When a Te_P center in wurtzite boron phosphide (P6₃mc) (site fraction 1/18) is calculated with LDA (remark: doubtful: it includes the strain energy of another functional's geometry), the ΔE_sub is 3.87 eV.